{"formula": "NH₂(ads) on W(110)", "xc": "rev-vdW-DF2", "shortest N-W distance (adsorbate N, surface W) [Å]": 2.17, "adsorbate N–H bond length [Å]": 1.02}